{"formula": "Ca₄Ce₃PuN₈", "sg": "R-3m", "xc": "r2SCAN", "absolute local spin moment on Pu including SOC [μB]": 3.41, "net μ_spin (SOC) [μB per formula unit]": 3.84}
{"formula": "Mg₂Pt₃Sn₂", "sg": "R3m", "xc": "r2SCAN", "imaginary dielectric function ε2 (interband only) at 0.5 eV": 80, "imaginary dielectric function ε2 (interband only) at 0.75 eV": 43, "imaginary dielectric function ε2 (interband only) at 1 eV": 28, "imaginary dielectric function ε2 (interband only) at 1.25 eV": 20, "imaginary dielectric function ε2 (interband only) at 1.5 eV": 19, "imaginary dielectric function ε2 (interband only) at 2 eV": 13}
{"formula": "Nb₈V₂W", "sg": "C2/m", "xc": "r2SCAN", "Fermi-level density of states [per eV per atom]": 1.06}
{"formula": "MgV₃Ru₄", "sg": "P4/mmm", "xc": "r2SCAN", "volume scaling exponent of the magnetic moment": 15.4, "K [GPa]": 198}
{"formula": "NZP-type NaZr₂(AsO₄)₃", "xc": "HSE06", "theoretical band gap [eV]": 6.0}
{"formula": "SrIrSn₂", "sg": "Cmcm", "xc": "r2SCAN", "σ_abs/V for a small spherical nanoparticle in water at λ = 400–700 nm [μm²/μm³]": 18, "σ_abs/V for a small spherical nanoparticle in water at λ = 700–1350 nm [μm²/μm³]": 8.2}
{"formula": "trigonal BiF₃", "xc": "r2SCAN", "crystal density [g cm⁻³]": 8.60, "expt.": "BiF3 (phase not stated): density 8.3 g/cm³"}
{"formula": "YScAg₄", "sg": "P4/mmm", "xc": "r2SCAN", "absorptive part ε2 of the interband dielectric function averaged from 800 to 2500 nm": 16}
{"formula": "RbIn₂SnBr₅", "sg": "Cmc2₁", "xc": "r2SCAN+rVV10", "number of 4p electrons per rubidium atom in filled states": 6.0, "barycentre of the filled part of the Rb 4p band referenced to the valence band edge Ev [eV]": -10.85, "number of 5s electrons per indium atom in filled states": 1.9, "barycentre of the filled part of the In 5s band referenced to the valence band edge Ev [eV]": -2.54, "number of 5p electrons per indium atom in filled states": 0.9, "number of 5s electrons per tin atom in filled states": 2.0}
{"formula": "C₄₆H₂₆Cl₆", "sg": "P-1", "xc": "r2SCAN+rVV10 shifted to the HSE06 gap", "ε_inf": 13.1, "refractive index n (λ = 589 nm)": 2.11, "Δn (long-wavelength limit)": 3.537, "Δn at 589 nm": 1.062, "direct absorption edge (α = 1 μm⁻¹) [eV]": 0.44, "theoretical onset–gap separation (E_onset − E_gap) [eV]": 0.01}
{"formula": "tetragonal TiBe₁₂", "xc": "r2SCAN", "hyperbolic bandwidth [eV]": 0.00, "absorptive part ε2 of the interband dielectric function averaged from 800 to 2500 nm": 23}
{"formula": "Ac4AuI5", "sg": "C2/m", "xc": "r2SCAN+rVV10", "⟨V_Bader⟩(Au) [Å³]": 43.5, "⟨V_Bader⟩(Ac) [Å³]": 29.6, "⟨V_Bader⟩(I) [Å³]": 51.5}
{"formula": "Hf₄SiAs", "sg": "P4/mcc", "xc": "r2SCAN", "number of 4p electrons per arsenic atom in filled states": 3.6, "occupied As 4p band center relative to the Fermi level [eV]": -4.79}
{"formula": "Ca3Au4Sn", "sg": "R-3m", "xc": "r2SCAN", "bare conduction-electron plasma energy Ep [eV]": 4.02, "minimum principal-axis bare plasma energy ħω_p,min [eV]": 3.80, "energy of the lowest-lying plasmon [eV]": 11.53, "plasmonic figure of merit −ε′/ε″ at 633 nm": 0.48, "solar energy absorption of an opaque layer [%]": 34, "T_lum (film thickness 10 nm) [%]": 24}
{"formula": "TaVB₄", "sg": "Immm", "xc": "r2SCAN", "imaginary dielectric function ε2 (interband only) at 0.5 eV": 109, "imaginary dielectric function ε2 (interband only) at 0.75 eV": 85, "imaginary dielectric function ε2 (interband only) at 1 eV": 66, "imaginary dielectric function ε2 (interband only) at 1.25 eV": 48, "imaginary dielectric function ε2 (interband only) at 1.5 eV": 36, "imaginary dielectric function ε2 (interband only) at 2 eV": 17}
{"formula": "PrZn3", "sg": "Pnma", "xc": "r2SCAN", "atomic volume [Å3/atom]": 20}
{"formula": "DyPtP", "sg": "P-6m2", "xc": "r2SCAN", "perceptual lightness L*": 71, "CIELAB a* (+ red, − green)": 2, "color parameter b*": 7, "CIE 1976 a,b chroma": 7}
{"formula": "Ca₅Mg₄In₄", "sg": "I4/m", "xc": "r2SCAN", "number of 5s electrons per indium atom in filled states": 1.7, "occupied In 5s band center relative to the Fermi level [eV]": -5.38, "number of 5p electrons per indium atom in filled states": 3.6, "occupied In 5p band center relative to the Fermi level [eV]": -1.44}
{"formula": "Cs₄Ag₂AsP", "sg": "Amm2", "xc": "r2SCAN+rVV10", "energy separation ΔE to the next valence band [eV]": 0.48}
{"formula": "LaScSe₃", "sg": "Pnma", "xc": "r2SCAN+rVV10", "⟨V_Bader⟩(La) [Å³]": 21.5, "⟨V_Bader⟩(Sc) [Å³]": 10.6, "⟨V_Bader⟩(Se) [Å³]": 29.9}
{"formula": "C₁₁H₁₄BrNO₃", "sg": "P2₁", "xc": "r2SCAN+rVV10", "hole effective mass mh* at 12° from the (001) normal [mₑ]": 13, "hole effective mass mh* at 12° from [100] [mₑ]": 24, "hole effective mass along the b axis [mₑ]": 27}
{"formula": "Y₄AgBiS₈", "sg": "R3m", "xc": "HSE06", "theoretical band gap [eV]": 2.8}
{"formula": "Rb₂TeO₃", "sg": "P-3", "xc": "r2SCAN shifted to the HSE06 gap", "direct absorption edge (α = 1 μm⁻¹) [eV]": 4.96, "theoretical onset–gap separation (E_onset − E_gap) [eV]": 0.18, "direct absorption edge (α = 10 μm⁻¹) [eV]": 5.10, "direct contribution to the absorption coefficient at 589 nm [per μm]": 0.00, "ideal solar cell efficiency for a 0.5 μm thick absorber with direct absorption only [%]": 0.0}
{"formula": "Sc₆As₅S", "sg": "C2/m", "xc": "r2SCAN", "mean Bader charge on scandium atoms [e]": 1.68, "mean Bader charge on arsenic atoms [e]": -1.72, "mean Bader charge on sulfur atoms [e]": -1.48}